Calculated properties

Ti (space group P6/mmm), +0.75% [0001] uniaxial strain
functional: DFT-PBEsol
remark: without LO-TO splitting
highest optical phonon frequency at Γ: 222 cm-1

D022 NbPd3, shear strain of +3.6% between the [110] and [001] directions
functional: PET-MAD-S 1.6 (machine-learned potential)
remark: without LO-TO splitting
highest optical phonon frequency at Γ: 205 cm-1

Ag3AuSe2 (space group R-3m)
functional: MACE-MPA-0 (machine-learned potential)
remark: without LO-TO splitting
highest optical phonon frequency at Γ: 257 cm-1

MgZn4S4Se (space group R3m), +2% (0001) biaxial strain
functional: DFT-PBEsol
remark: without LO-TO splitting
highest optical phonon frequency at Γ: 375 cm-1